Zr₄GaSi in P4/mcc, (101) surface, 6.2 Å thick | DFT (r2SCAN) | surface energy per unit area: 1.9 J m⁻²
TaCo₆Ge₆ in P6/mmm, (101̄1) surface, 3.7 Å thick | hybrid DFT (HSE06) (remark: doubtful: it includes the strain energy of another functional's geometry) | surface energy per unit area: 1.7 J m⁻²
LaHf2Ir2 in I4/mmm, (100) surface, 6.7 Å film | DFT (LDA) (remark: doubtful: it includes the strain energy of another functional's geometry) | surface energy per unit area: 1.9 J m⁻²
Co₂Pt₂NiAl in C2/m, (010) surface, 3.7 Å thick | hybrid DFT (HSE06) (remark: doubtful: it includes the strain energy of another functional's geometry) | surface energy per unit area: 1.8 J m⁻²